A Zn atom (bonded to 4 O at 1.90 to 2.06 Å) in a-GaZnO (Ga:Zn = 2:1) (undefected host, quenched structure no. 8) was studied in LAK on r2SCAN geometries (remark: such values missed their lab check; a learned potential made the glass; the sign means little, as η is near 1), where its ⁶⁷Zn quadrupolar coupling constant C_Q equals -14.4 MHz.
A Zn atom (bonded to 5 O; 2.47 Å from the defect) at interstitial H (charge +1; as a hydroxyl; nearest metals Zn at 2.4 Å, Zn at 2.4 Å, Zn at 2.5 Å, Zn at 2.6 Å and In at 2.8 Å) in a-InZnO (In:Zn = 1:2) was studied in LAK on r2SCAN geometries (remark: such values missed their lab check; a learned potential made the glass), where its ⁶⁷Zn quadrupolar coupling constant C_Q equals -9.0 MHz.
Within LAK on r2SCAN geometries, a Zn atom (bonded to 4 O; 4.00 Å from the defect) at interstitial H (charge -1; as H on metal; nearest metals Zn at 1.6 Å, Zn at 1.7 Å, Zn at 2.7 Å, Zn at 2.9 Å and Zn at 3.0 Å) in a-GaZnO (Ga:Zn = 1:5) (remark: such values missed their lab check; a learned potential made the glass; usually not the lowest form at this charge; includes a lasting rearrangement of the glass) is found to have a ⁶⁷Zn quadrupolar coupling constant C_Q of -25.0 MHz.
Within r2SCAN meta-GGA, a Zn atom (bonded to 4 O; 2.34 Å from the defect) at interstitial H (charge +1; as a hydroxyl; nearest metals Zn at 2.3 Å, Zn at 2.5 Å, In at 2.8 Å, In at 2.8 Å and In at 3.0 Å) in amorphous In-Zn oxide (In:Zn = 1:3) (remark: such values missed their lab check; a learned potential made the glass; includes a lasting rearrangement of the glass; the sign means little, as η is near 1) is found to have a ⁶⁷Zn quadrupolar coupling constant C_Q of 11.3 MHz and a quadrupolar asymmetry parameter η_Q of 0.90.
Within LAK on r2SCAN geometries, a Zn atom (bonded to 4 O; 2.57 Å from the defect) at interstitial H (charge -1; as a hydroxyl; nearest metals Zn at 2.6 Å, Zn at 2.6 Å, Zn at 2.6 Å, Ga at 2.6 Å and Zn at 2.8 Å) in amorphous indium gallium zinc oxide with an atomic ratio of In:Ga:Zn = 1:3:6 (remark: such values missed their lab check; a learned potential made the glass; it may ionize in a larger cell; metals trap two of the electrons, and in HSE06 such forms are almost never as stable as charge +1; includes a lasting rearrangement of the glass) is found to have a ⁶⁷Zn quadrupolar coupling constant C_Q of 43.1 MHz.
Within r2SCAN meta-GGA, a Zn atom (bonded to 4 O; 2.54 Å from the defect) at an O vacancy holding two H (charge 0; as two H on metals; the missing O was bonded to 2 In and 2 Zn; nearest metals Zn at 1.9 Å, In at 2.2 Å, In at 2.5 Å, Zn at 2.7 Å and Zn at 3.6 Å) in amorphous In-Zn oxide (In:Zn = 1:5) (remark: such values missed their lab check; a learned potential made the glass; the sign means little, as η is near 1) is found to have a ⁶⁷Zn quadrupolar coupling constant C_Q of 20.6 MHz and a quadrupolar asymmetry parameter η_Q of 0.93.
Within HSE06 on r2SCAN geometries, a Zn atom (bonded to 4 O; 2.66 Å from the defect) at interstitial H (charge -1; as a hydroxyl; nearest metals Ga at 2.5 Å, Zn at 2.6 Å, Zn at 2.7 Å, Zn at 2.8 Å and Ga at 2.8 Å) in a-GaZnO (Ga:Zn = 1:2) (remark: such values missed their lab check; a learned potential made the glass; metals trap two of the electrons, and in HSE06 such forms are almost never as stable as charge +1) is found to have a ⁶⁷Zn quadrupolar coupling constant C_Q of 16.3 MHz.
Within r2SCAN with semicore states, a Zn atom (bonded to 4 O at 1.92 to 2.09 Å) in a-GaZnO (Ga:Zn = 1:1) (undefected host, quenched structure no. 6) (remark: such values missed their lab check; a learned potential made the glass) is found to have a ⁶⁷Zn quadrupolar coupling constant C_Q of 21.7 MHz.
Within HSE06 on r2SCAN geometries, a Zn atom (bonded to 4 O and 1 H; to 4 O without the defect; 1.84 Å from the defect) at an O vacancy holding one H (charge -1; as H on metal; the missing O was bonded to 3 In and 1 Zn; nearest metals In at 1.9 Å, In at 2.1 Å, In at 2.6 Å, Zn at 2.7 Å and In at 2.9 Å) in amorphous In-Zn oxide (In:Zn = 2:1) (remark: such values missed their lab check; a learned potential made the glass; it may ionize in a larger cell; metals trap two of the electrons, and in HSE06 such forms are almost never as stable as charge +1) is found to have a ⁶⁷Zn quadrupolar coupling constant C_Q of 35.8 MHz.
Within LAK on r2SCAN geometries, a Zn atom (neighbours O at 1.97, 1.99 and 2.08 Å; H at 1.60 Å; nearest metal Zn at 2.88 Å; 1.6 Å from the defect) at an O vacancy holding one H (charge -1; as H on metal; the missing O was bonded to 1 In and 2 Zn; nearest metals Zn at 1.7 Å, Zn at 1.9 Å, In at 2.3 Å, Ga at 3.3 Å and Ga at 3.7 Å) in amorphous In-Ga-Zn oxide (In:Ga:Zn = 1:2:1) (remark: such values missed their lab check; a learned potential made the glass; metals trap two of the electrons, and in HSE06 such forms are almost never as stable as charge +1) is found to have a ⁶⁷Zn quadrupolar coupling constant C_Q of -21.2 MHz and a quadrupolar asymmetry parameter η_Q of 0.86.
A Zn atom (bonded to 4 O; 3.80 Å from the defect) at interstitial H (charge -1; as H on metal; nearest metals Zn at 1.6 Å, In at 1.9 Å, Zn at 2.4 Å, Zn at 2.5 Å and Ga at 2.9 Å) in amorphous indium gallium zinc oxide with an atomic ratio of In:Ga:Zn = 2:1:3 was studied in r2SCAN meta-GGA (remark: such values missed their lab check; a learned potential made the glass; usually not the lowest form at this charge), where its ⁶⁷Zn quadrupolar coupling constant C_Q equals -18.9 MHz and its quadrupolar asymmetry parameter η_Q equals 0.58.
A Zn atom (bonded to 4 O; to 5 O without the defect; 3.81 Å from the defect) at interstitial H (charge +1; as a hydroxyl; nearest metals Zn at 2.2 Å, In at 2.6 Å, In at 2.7 Å, In at 2.7 Å and In at 2.9 Å) in a-InZnO (In:Zn = 1:1) was studied in r2SCAN meta-GGA (remark: such values missed their lab check; a learned potential made the glass), where its ⁶⁷Zn quadrupolar coupling constant C_Q equals 19.1 MHz and its quadrupolar asymmetry parameter η_Q equals 0.89.
A Zn atom (bonded to 4 O; 2.86 Å from the defect) at an O vacancy (charge 0; the missing O was bonded to 2 In and 2 Zn; nearest metals In at 1.6 Å, In at 1.9 Å, Zn at 2.3 Å, Zn at 2.7 Å and Zn at 2.9 Å) in amorphous indium gallium zinc oxide with an atomic ratio of In:Ga:Zn = 5:1:6 was studied in r2SCAN meta-GGA (remark: such values missed their lab check; a learned potential made the glass; the sign means little, as η is near 1), where its ⁶⁷Zn quadrupolar coupling constant C_Q equals -12.8 MHz and its quadrupolar asymmetry parameter η_Q equals 0.98.
Within HSE06 on r2SCAN geometries, a Zn atom (bonded to 4 O; 3.52 Å from the defect) at an O vacancy with one H 2.1 Å away (charge -1; as H on metal; the missing O was bonded to 3 Ga; the metals nearest to the vacant site are Ga at 1.5 Å, Ga at 1.7 Å, Ga at 2.5 Å, Ga at 3.5 Å and Zn at 3.5 Å) in a-GaZnO (Ga:Zn = 5:1) (remark: such values missed their lab check; a learned potential made the glass; metals trap two of the electrons) is found to have a ⁶⁷Zn quadrupolar coupling constant C_Q of 41.4 MHz.